Simulation summary

scalar-relativistic LDA run on isolated neutral Hf–Pt atom pair, lowest-energy electronic solution found, classical scattering integral over the repulsive part of the pair potential, energy as ECM (remark: not checked against measurements) finished: cross section for momentum transfer at an energy of 100 eV = 5.10 Å², cross section for momentum transfer at an energy of 300 eV = 3.51 Å², cross section for momentum transfer at an energy of 1000 eV = 2.15 Å², cross section for momentum transfer at an energy of 3000 eV = 1.28 Å²
r²SCAN + defect scattering theory run on Mo₃Si (Pm3̄n), hydrogen interstitial defect (remark: not checked against measurements) finished: dρ_0/dc (c → 0) = 1.15 μΩ cm per at.%
PBE0-D3(BJ)//ωB97X-D3(BJ) run on the gas-phase dissociative ionization e⁻ + TiCp(NH2) → TiCp + NH2⁺ + 2 e⁻ (remark: not checked against measurements; a ground state's spin is unsure) finished: Eth (thermochemical, 0 K) = 15.24 eV
rev-vdW-DF2 run on the reaction AlCl2* → AlCl* + Cl* on Cu(111) (remark: this method missed its lab check) finished: Ea from the adsorbed reactant = 0.29 eV
transition-state theory with Eckart tunneling on PBE0-D3(BJ)//ωB97X-D3(BJ) run on gas-phase protolysis WH2Cp2 + CH3OH → WH(CH3O)Cp2 + H2 (remark: the same calculation in ωB97M-V missed its lab check on rates) finished: log10 k at 100 °C (high-pressure limit, k in cm³ molecule⁻¹ s⁻¹) = -44.5, log10 k at 200 °C (high-pressure limit, k in cm³ molecule⁻¹ s⁻¹) = -38.2, log10 k at 300 °C (high-pressure limit, k in cm³ molecule⁻¹ s⁻¹) = -33.9, log10 k at 400 °C (high-pressure limit, k in cm³ molecule⁻¹ s⁻¹) = -30.9
ωB97M-V without VV10//ωB97X-D3(BJ) run on gaseous SiHFBrI, name: bromofluoroiodosilane (remark: not checked against measurements) finished: α_iso (static, electronic) = 11.9 Å³
LDA on r²SCAN+rVV10 geometries run on 180° ferroelectric domain wall lying in the (314̄0) plane of wurtzite GaN, kinked IDB*, kink spacing 3½ cells, migrating by kink motion, -4% biaxial strain perpendicular to the polar axis (remark: not checked against measurements) finished: σDW = 487.1 mJ/m², areal energy barrier for rigid domain-wall motion by one step = 225.4 mJ/m²
scalar-relativistic ωB97M-V run on isolated neutral Ni–Ag atom pair, lowest electronic state found, unrestricted calculation (remark: unlike r2SCAN's) finished: Nα − Nβ at R = 0.4 Å = 1
DLPNO-CCSD(T)/CBS//B3LYP-D4 plus ωB97M-V/SMD solvation run on the aqueous cleavage of the Si-Cl bond of Si(OSiH3)(OH)2-Cl (a cluster model of SiO2 with leftover Cl) by water (helped by HF), 3 further explicit waters, etchant at 1 mol/L, an alternative to the lowest path found, direct path with no adduct (remark: this method missed its lab check) finished: Δ‡G at 25 °C (greatest increase from the reactants or any preceding local minimum) = 56.0 kJ mol⁻¹
LAK on r²SCAN geometries run on amorphous phase of In-Ga-Zn-O with 4:2:3 cation stoichiometry, O atom (bonded to 2 In and 1 Ga; 3.41 Å from the defect) at an O vacancy holding one H (charge +1; as H on metal; the missing O was bonded to 3 In; nearest metals In at 2.0 Å, In at 2.5 Å, Zn at 2.8 Å, In at 2.9 Å and In at 3.3 Å) (remark: such values missed their lab check; a learned potential made the glass) finished: ¹⁷O C_Q = 3.10 MHz
PBE0-D3(BJ)/SMD//B3LYP-D4 run on reaction of OH⁻(aq) with the silicon nitride model cage Si₄(NH)₆ that breaks the Si–N bond of SiH-NH at one corner (remaining corners terminated with H), 3 additional explicit H₂O, etchant at 1 mol L⁻¹, associative reaction path (remark: this method missed its lab check; the change with temperature is unreliable; ωB97M-V's Si-N barriers are far below those from measured etch rates) finished: decadic logarithm of the Eyring–Polanyi rate per bond in s⁻¹ at 80 °C with etchant at 1 mol dm⁻³ = 4.2
r²SCAN+rVV10 on r²SCAN geometries run on an extra K atom in organosilicate glass (SiCOH) with one methyl group to three Si, Fermi level at mid-gap (remark: not checked against measurements; the glass is a bond-switching model) finished: q of the most stable charge state = 1 e
ωB97M-V//ωB97X-D3(BJ) run on the gas-phase dissociative ionization e⁻ + TaF4(OH) → TaF3(OH)⁺ + F + 2 e⁻ (remark: not checked against measurements) finished: Eth (thermochemical, 0 K) = 13.00 eV
DFT (LDA) run on Zn-Si co-doped wurtzite Al₀.₇₅Sc₀.₂₅N with 8.33% Zn and 8.33% Si on the cation sites, cell and ions relaxed to zero stress, single Al₂₈Sc₁₂Si₄Zn₄N₄₈ SQS cell (remark: not checked against measurements) finished: a-axis lattice constant = 3.197 Å, c-axis length = 4.952 Å
CCSD(T)//ωB97X-D3(BJ) run on WF₂Cl₂⁺ + F + 2e⁻ channel in electron ionization of gaseous WF₃Cl₂ (remark: not checked against measurements) finished: Eth (thermochemical, 0 K) = 13.02 eV
ωB97M-V//ωB97X-D3(BJ) run on dissociative electron attachment to gas-phase VOCl₂ yielding O⁻ and VCl₂ (remark: not checked against measurements; unsure, as CCSD(T) disagrees) finished: Eth (thermochemical, 0 K) = 4.00 eV
CCSD(T)//ωB97X-D3(BJ) run on gas-phase dissociative electron attachment e⁻ + SiH3(iBu) → SiH3⁻ + iBu (remark: not checked against measurements) finished: Eth (thermochemical, 0 K) = 2.24 eV
DFT (r2SCAN) run on amorphous phase of In-Ga-Zn-O with 1:3:6 cation stoichiometry, Zn atom (bonded to 3 O at 1.86 to 2.01 Å), undefected host, quenched structure no. 1 (remark: such values missed their lab check; a learned potential made the glass) finished: ⁶⁷Zn quadrupole coupling constant (C_Q) = 45.1 MHz, electric-field-gradient (EFG) asymmetry η = 0.59
LAK on r²SCAN geometries run on amorphous phase of In-Ga-Zn-O with 3:1:2 cation stoichiometry, O atom (bonded to 1 In, 1 Ga and 2 Zn; 3.01 Å from the defect) at an O vacancy holding two H (charge 0; as two H on metals; the missing O was bonded to 2 In and 1 Ga; nearest metals Ga at 1.8 Å, In at 2.1 Å, In at 2.4 Å, Ga at 3.4 Å and Zn at 3.5 Å) (remark: such values missed their lab check; a learned potential made the glass) finished: ¹⁷O C_Q = -2.14 MHz
transition-state theory on rev-vdW-DF2//r²SCAN+rVV10 run on hydroxylated m-ZrO₂(1̄11) with 4.5 bridging OH groups per nm², reaction O-H* + GaMe3 → O-GaMe2* + CH4 (first ligand exchange), 1.33 nm² surface cell (remark: r2SCAN+rVV10 missed its lab check on barriers) finished: common logarithm of the rate constant in s⁻¹ for the adsorbed reactant to cross the barrier at 300 °C = 5.3, common logarithm of the rate constant in s⁻¹ for the adsorbed reactant to cross the barrier at 400 °C = 6.3
detailed balance with unit sticking on r²SCAN+rVV10//rev-vdW-DF2 run on SiH₃OC(CH₃)(CHC(CH₃)(O))/IrSi(011) (Si-terminated, cell axes b < a < c) (remark: the same calculation in rev-vdW-DF2 missed its lab check on binding energies; a lower, chelated state may have been missed) finished: log10 k_des(200 °C) in s⁻¹ = -3.9, log10 k_des(300 °C) in s⁻¹ = 0.2, log10 k_des(400 °C) in s⁻¹ = 3.0
RPBE//rev-vdW-DF2 run on decomposition of surface-bound CH₃NH to surface-bound CH₃N and hydrogen adatom on Rh(111) finished: Ea from the adsorbed reactant = 0.89 eV
transition-state theory on rev-vdW-DF2//r²SCAN+rVV10 run on amorphous Al₂O₃ film surface with an areal OH density of 7.2/nm², reaction O-H* + MoO2Cl2 → O-MoO2Cl* + HCl at a full inhibitor layer of 1,2,4-triazole (bound by triazole + OH* → C2H2N3* + H2O; 2.7 per nm²), less one molecule per cell,, lateral cell area 1.11 nm², under 10 Pa of gas (remark: not checked against measurements; one patch of a glass that a learned potential made; the slab has a lower form; with estimated vibrations) finished: log10 of the net turnover frequency in s⁻¹ at 250 °C, neglecting competing reactions = 4.2, log10 of the net turnover frequency in s⁻¹ at 400 °C, neglecting competing reactions = 4.1, log10 of the net turnover frequency in s⁻¹ at 550 °C, neglecting competing reactions = 3.7
r²SCAN+rVV10 run on NO on amorphous InGaZnO₄ with 6.9 OH/nm², coverage 0.86 × 10¹⁴ cm⁻², molecular state (remark: not checked against measurements; one small patch, and a learned potential made the glass; the surface is metastable, as it has a lower form) finished: adsorption energy, negative when adsorption is favourable = -0.43 eV
PBEsol on r²SCAN+rVV10 geometries run on short-circuited Ru(0001)/Hf₀.₅Zr₀.₅O₂(111)/Ru(0001) capacitor with a polar Pca2_1 film, 6 cation planes thick, ordered alloy, at -1% biaxial strain, hcp Ru strained to fit the film, abrupt single-domain model, polarization counted from cubic fluorite (remark: not checked against measurements) finished: electric field across the film thickness (negative when opposing the polarisation) = 1.4 MV/cm
rev-vdW-DF2 run on the reaction HCN* → CN* + H* on W(110) finished: dTS(C-H), breaking bond = 1.61 Å, magnitude of the imaginary vibrational wavenumber at the saddle point, slab kept rigid = 1040 1/cm, total net Bader charge of the adsorbed species in the TS geometry = -1.49 e, ΔZPE‡ (forward) = -0.16 eV
optB88-vdW//rev-vdW-DF2 run on surface reaction cyclo[CCCCHCHCH](a) → CCHCHCHCC(a) on the Ir(211) facet (remark: not checked against measurements) finished: reaction energy with each species adsorbed separately = -0.08 eV
DFT (r2SCAN) run on amorphous In-Ga-Zn oxide (In:Ga:Zn = 1:1:2), O atom (bonded to 3 In and 1 Zn; 2.59 Å from the defect) at interstitial H (charge -1; as H on metal; nearest metals Zn at 1.7 Å, Zn at 1.9 Å, In at 2.2 Å, Zn at 2.7 Å and Ga at 3.5 Å) (remark: such values missed their lab check; a learned potential made the glass; usually not the lowest form at this charge) finished: ¹⁷O C_Q = -2.62 MHz, electric-field-gradient (EFG) asymmetry η = 0.64
DFT (PBEsol) run on rock-salt LaS (Fm-3m), r2SCAN structure (remark: without dispersion, so weakly bound layers or chains may lie too far apart) finished: average Fermi velocity = 7.37 ×10⁵ m/s
r²SCAN + Landauer transport run on (201)[010] symmetric tilt grain boundary in θ-CuAl2 (remark: this method missed its lab check on pure metals' clean boundaries; may include another fault beside the boundary) finished: ASR (area-specific resistance) = 0.885 fΩ m², R̄ = 45.7 %, ballistic Landauer conductance per unit area = 0.5157 ×10¹⁵ S/m²
ωB97M-V//ωB97X-D3(BJ) run on gaseous Mn(CO), name: carbonylmanganese (remark: not checked against measurements) finished: first vertical ionization energy = 7.54 eV
r²SCAN with half a core hole run on amorphous phase of In-Ga-Zn-O with 2:2:1 cation stoichiometry, O atom (neighbours In at 2.02 Å (which has 5 O), In at 2.06 Å (5 O), In at 2.32 Å (6 O)), pristine, quenched model 3, 1 eV broadening, energies calibrated against the measured ZnO peak (remark: not checked against measurements; a learned potential made the glass) finished: O K-edge absorption cross section at the 1st of 2 peaks = 1.01 Mb, O K-edge absorption cross section at the 2nd of 2 peaks = 0.72 Mb